an O vacancy with added 2 H near the interface of amorphous Al2O3 on amorphous InGa3Zn2O8, 0.7 Å into the amorphous Al2O3 from interface 1 | r2SCAN meta-GGA (remark: one site in one model; a lower structure may be missing; the passivant doesn't stay bonded at the defect; binding against interstitial H probably comes from the glass's unlike sites, not an attraction; includes a wider rearrangement of the stack; an unsure charge correction; not checked against measurements) | binding energy (positive if bound) relative to 2 separate atoms of interstitial H 4.1 Å into the amorphous Al2O3 (Fermi level at mid-gap of amorphous InGa3Zn2O8): 0.40 eV